Simulation summary

InHF₂ (#123), ε_biax = -0.8% in the (001) plane; PBEsol; effective mass of electrons: 0.28 m0